First-principles data

rev-vdW-DF2 gives the reaction MoHOCl3* + H* → MoOCl3* + H2* on the Mo(110) surface (remark: this method missed its lab check; only an estimate, as no saddle converged) an activation barrier from the separately adsorbed reactants of 0.97 eV.

r²SCAN+rVV10 predicts that the reaction [C2H3O2]* + MoOF4 → F* + [C2H3O2]MoOF3* at a full inhibitor layer of acetic acid (bound by AcOH → C2H3O2* + ½ H2; 5.6 per nm²) on clean TiN(100) (1.78 nm² cell) (remark: not checked against measurements) has a transition-state energy (relative to the separated reactants) of -0.75 eV and a reaction energy (from the separated reactants to the adsorbed products) of -1.45 eV.

r²SCAN + transition-state theory with r²SCAN vibrations gives Sc adatom on L12 Al3Sc(211) (Al/Sc-terminated) (ideal cut, lowest-energy termination) (remark: this method missed its lab check on pure metals' adatoms; uses lower magnetic states in which it wasn't relaxed) a log10 of the defect's own diffusion coefficient in cm²/s at 300 °C (along [01-1]) of -3.9, a log10 of the surface mass-transport diffusivity δD in cm³/s at 100 °C (along [01-1], stoichiometric crystal) of -31.1, a log10 of the surface mass-transport diffusivity δD in cm³/s at 300 °C (along [01-1], stoichiometric crystal) of -23.8 and a log10 of the surface mass-transport diffusivity δD in cm³/s at 400 °C (along [01-1], stoichiometric crystal) of -21.8.

LC-ωPBE-D3(BJ)/SMD//B3LYP-D4 gives the aqueous oxidation of the Ge-H bond of Ge(SiH3)3-H (a cluster model of SiGe) by H2O2 (3 further explicit waters, etchant at 1 mol/L, one-step oxidation) (remark: this method missed its lab check) a Gibbs energy of the reactant complex relative to the separated reactants (25 °C) of 29.0 kJ/mol, a Gibbs energy of the transition state relative to the separated reactants (Ge-O forms, H-O forms, Ge-H breaks, O-O breaks and 4 H transfers, 25 °C) of 183.8 kJ/mol and a Gibbs energy of the product complex relative to the separated reactants (25 °C) of -328.7 kJ/mol.

r²SCAN-D4//ωB97X-D3(BJ) predicts that gaseous Rh(NMe2)2 (name: bis(dimethylamido)rhodium) (remark: not checked against measurements; a ground state's spin is unsure) has an adiabatic ionization energy of 6.48 eV, an adiabatic electron affinity of 1.00 eV and an anion vertical detachment energy of 1.00 eV.

ωB97M-V//ωB97X-D3(BJ) gives gaseous IrCl2(NH2)⁺ (cation of: amidodichloroiridium) a ground-state spin multiplicity of 2.

PBE0-D3(BJ)//ωB97M-V gives the gas-phase reaction MoBr4 + H2 → MoHBr3 + HBr (remark: not checked against measurements; the saddle lies below the separated products; oxidative addition wasn't searched) an activation enthalpy at 298 K (one step, from separated reactants) of 107.3 kJ/mol.

DFT-r2SCAN gives H_i defect in amorphous In-Ga-Zn oxide, cation ratio In:Ga:Zn = 4:1:1 (remark: a learned potential made the glass; not checked against measurements) a standard deviation over sites of the lowest single-hop barrier (charge +1, the proton moves to another O) of 0.16 eV.